Simulation summary

Calculations on Pt at the fcc Rh Σ5 (310)[001] symmetric tilt GB (one solute atom per 0.91 nm²) with r2SCAN (remark: not checked against measurements) yield a surface segregation energy from a substitutional site in bulk Rh, solute at its most stable site on either fracture surface (negative if bound) of -0.36 eV.

Calculations on In at the Rh(111)/α-quartz SiO2(0001) coincidence interface with O-terminated SiO2 (one solute atom per 0.81 nm², matched at 13:4 surface cells, rotated by 13.9°, SiO2 strained by -1.5% and -1.5%) with r2SCAN (remark: not checked against measurements; an idealized interface, with no sites tried inside the SiO2; the host has moments that may be an artifact; the fracture surfaces are metastable; the bare oxygen-rich face may have a lower form) yield a ΔE_seg^s, bulk Rh substitutional site → Rh fracture surface (negative if segregation is favored) of -2.02 eV.